r²SCAN+rVV10 gives pseudomorphic Os/Ta(100) (1 ML film) a workfunction of 4.25 eV, a shortest distance between the first layer and substrate Ta atoms of 2.62 Å, a net Bader charge per atom of the first layer of -1.13 e, a surface-layer spin moment per atom, magnitude, from Hirshfeld analysis of 0.00 Bohr magnetons and a top-layer d-band center, εd − EF of -1.15 eV.
HSE06 ΔSCF on r²SCAN+rVV10 geometries gives a surface O atom (bonded to 2 Ti, and to Si of the adsorbate; level with the adsorbate-free surface's top heavy atom) beside reacted SiMe3Cl (split into C3H9Si (on O) and Cl (on Ti)) on bare anatase TiO2(101) (coverage 0.86 per nm²) (remark: its lab check passed, but had no case like this; other products may be lower) an O 1s binding energy (referenced to the vacuum level of the adsorbate-free surface, calibrated to one measured line) of 536.79 eV and an O 1s core-level shift with respect to the substrate line of 1.14 eV.